alpha-aluminum(III) oxide (space group #167), complex formed by Ca on the Al site and Si on the Al site, charge -1, spin 1/2, about C1 symmetry, nucleus: O with 1 Si at 1.72 Å and 3 Al at 1.90 to 2.06 Å, 1.72 Å from the atom with the most spin by PBEsol on HSE06 geometries (remark: this charge is never the stable one) -> isotropic ¹⁷O hyperfine constant A_iso -84.1 MHz, A_dip(¹⁷O) (A∥ = A_iso + 2A_dip) -5.87 MHz, ¹⁷O CQ -2.65 MHz, local spin population from Voronoi analysis 0.042 electrons
Al diffusion along the coincidence interface of Cu(111) with Ta-terminated trigonal Ta2N(0001), 13:9 coincidence cell, rotation angle 13.9°, Ta2N strained by -1.2% and -1.2% by r²SCAN (remark: this method missed its lab check; an idealized interface) -> relative energy of substitutional Al, referenced to the most stable Al state there 0.00 eV, energy of the Al–vacancy pair on the Cu lattice sites above the Al ground-state configuration there 0.24 eV